Computed values

Nb13Au3 (Amm2, orthorhombic), V_Au (q = 0) (next to 3 Au and 11 Nb), 32-atom cell
functional: r²SCAN
average outward relaxation of the first-neighbor shell around the defect: -0.040 Å
max. displacement of host atoms: 0.128 Å

Mg3V2O8 (magnesium orthovanadate) (Cmce, orthorhombic), Na_V, 1 in 4
functional: PBEsol+U+SOC
total magnetic moment per cell: 4 μ_B
largest on-site spin moment: 0.811 μ_B
maximum on-site orbital magnetic moment (absolute value): 0.011 μ_B

CsAgCl3 (I4/mmm, tetragonal), Ba_Cs, 1 in 6
functional: r2SCAN+SOC
density of states within about 0.4 eV of the Fermi energy: 0.255 states/eV per atom

CoAl12 (Im-3, cubic)
functional: EAM (force field)
softest optical mode frequency at q = 0 (negative if unstable): 82.32 cm-1

KNa3O2 (Imma)
functional: MACE-MPA-0 (machine-learned potential)
average volume per atom: 19.2 A^3/atom

CsLiHgF6 (P312, trigonal)
functional: PET-MAD-S 1.6 (machine-learned potential)
bulk elastic modulus: 26 GPa

Ba2Zn, (110) slab, about 12 Å thick, with Hf for the outermost Ba
functional: PBEsol
density of states within about 0.2 eV of the Fermi energy: 1.143 states/eV per atom

HfPdCuGa (F-43m, cubic)
functional: PET-OMAD-S (machine-learned potential)
remark: without LO-TO splitting
highest Γ-point phonon frequency: 162 cm-1

IrCoCuAl, (110) slab, about 8 Å thick
functional: LDA
density of states within about 0.2 eV of the Fermi energy: 1.133 states/eV per atom
spin polarization near the Fermi level: -58.55 %
largest on-site spin moment: 1.329 μ_B

Ca2Mg3La (P4/mmm), neutral Mg-on-La antisite, 72-atom cell, from the pure elements
functional: MS-B86bl
remark: doubtful: it includes the strain energy of another functional's geometry
E_form: 0.27 eV

Ti3Nb2Al2C3 (R3m, rhombohedral), V_C (q = 0) (site 1 of 3), 40-atom cell, from the pure elements
functional: PET-MAD-S 1.6 (machine-learned potential)
E_form: 2.72 eV

SrMg5In2 (Immm, orthorhombic), Mg_In (q = 0), 24-atom cell, from the pure elements
functional: r²SCAN
E_form: 1.17 eV